DFT results

| Formula | Symmetry | System | Functional | Remark | Result | lab value |
|---|---|---|---|---|---|---|
| rutile SnO2 | - | N_O center, neutral, 1 unpaired electron, averaged over directions | PBEsol (partly with r2SCAN force constants) + T-matrix and Boltzmann transport | the same calculation in r2SCAN missed its lab check; leaves out scattering by the defect's spin or reorientation | lattice thermal conductivity (LTC) with 1 × 10^17 defects/cm^3 at room temperature 38.4 W m⁻¹ K⁻¹; lattice component of the thermal conductivity at room temperature with 1 × 10¹⁸ defects per cm³ 38.4 W m⁻¹ K⁻¹; phonon contribution to the thermal conductivity at room temperature with 1 × 10¹⁹ defects per cm³ 38.2 W m⁻¹ K⁻¹; lattice thermal conductivity κL (300 K, 1e20 defects/cm³) 36.7 W m⁻¹ K⁻¹; lattice thermal conductivity at room temperature for a defect concentration of 1 × 10²¹ cm⁻³ 28.1 W m⁻¹ K⁻¹ | - |
| β-Si3N4 | P63/m, no. 176 | Sc_Si center, charge -1, no free-carrier scattering, 1e20 defects/cm³ | PBEsol (partly with r2SCAN force constants) + T-matrix and Boltzmann transport | the same calculation in r2SCAN missed its lab check on dopants that give free carriers; the defect's scattering is probably a little low; this method makes the pure crystal's conductivity far too high | lattice thermal conductivity perpendicular to the c axis at room temperature 52.8 W m⁻¹ K⁻¹; lattice thermal conductivity along the c axis at room temperature 96.5 W m⁻¹ K⁻¹ | - |
| 4H-SiC | - | 4H polytype | r2SCAN + Boltzmann transport (3- and 4-phonon and isotope scattering) | not checked against measurements | lattice thermal conductivity perpendicular to the c axis at room temperature 459 W m⁻¹ K⁻¹; lattice thermal conductivity along the c axis at room temperature 368 W m⁻¹ K⁻¹ | thermal conductivity 345 W/(m K) (4H, single crystal, along c, 300 K, semi-insulating) |
| Ge-I | - | As_Ge center, charge +1, no free-carrier scattering, 1e20 defects/cm³ | r2SCAN + T-matrix and Boltzmann transport | this method missed its lab check on dopants that give free carriers | 300 K lattice thermal conductivity with phonon MFPs boundary-limited to 20 nm 8.25 W m⁻¹ K⁻¹; 300 K lattice thermal conductivity with phonon MFPs boundary-limited to 100 nm 18.8 W m⁻¹ K⁻¹; 300 K lattice thermal conductivity with phonon MFPs boundary-limited to 1000 nm 35.4 W m⁻¹ K⁻¹ | - |
| zinc-blende InP | F-43m, no. 216 | Cd_In center, charge -1, no free-carrier scattering, 1e20 defects/cm³ | PBEsol (partly with r2SCAN force constants) + T-matrix and Boltzmann transport | the same calculation in r2SCAN missed its lab check on dopants that give free carriers; the defect's scattering is probably a little low | 300 K lattice thermal conductivity with phonon MFPs boundary-limited to 20 nm 4.19 W m⁻¹ K⁻¹; 300 K lattice thermal conductivity with phonon MFPs boundary-limited to 100 nm 10.2 W m⁻¹ K⁻¹; 300 K lattice thermal conductivity with phonon MFPs boundary-limited to 1000 nm 23.2 W m⁻¹ K⁻¹ | - |
| cubic BAs | - | Ni_B center, charge -1, 2 unpaired electrons, no free-carrier scattering, 1e20 defects/cm³ | PBEsol (partly with r2SCAN force constants) + T-matrix and Boltzmann transport | the same calculation in r2SCAN missed its lab check on dopants that give free carriers; leaves out scattering by the defect's spin or reorientation; from a small supercell, whose images affect the defect strongly; sensitive to a small gap between the defect's levels | LTC at room temperature with the defect modelled solely by its mass difference ΔM 303 W m⁻¹ K⁻¹; κL (300 K, defect IFC perturbation only) 98.2 W m⁻¹ K⁻¹ | - |
| α-GaN | - | Au_Ga center, charge +1, 3 unpaired electrons, no free-carrier scattering, averaged over directions | PBEsol (partly with r2SCAN force constants) + T-matrix and Boltzmann transport | the same calculation in r2SCAN missed its lab check on dopants that give free carriers; the defect's scattering is probably a little low; leaves out scattering by the defect's spin or reorientation; from a small supercell, whose images affect the defect strongly | lattice thermal conductivity (LTC) with 1 × 10^17 defects/cm^3 at room temperature 222 W m⁻¹ K⁻¹; lattice component of the thermal conductivity at room temperature with 1 × 10¹⁸ defects per cm³ 211 W m⁻¹ K⁻¹; phonon contribution to the thermal conductivity at room temperature with 1 × 10¹⁹ defects per cm³ 171 W m⁻¹ K⁻¹; lattice thermal conductivity κL (300 K, 1e20 defects/cm³) 84.9 W m⁻¹ K⁻¹; lattice thermal conductivity at room temperature for a defect concentration of 1 × 10²¹ cm⁻³ 25.9 W m⁻¹ K⁻¹ | - |
| rock-salt MgO | - | Ti_Mg center, charge +2, no free-carrier scattering, 1e20 defects/cm³ | r2SCAN + T-matrix and Boltzmann transport | this method missed its lab check on dopants that give free carriers; the defect's scattering is probably a little low | κL (300 K, defect IFC perturbation only) 46.4 W m⁻¹ K⁻¹ | - |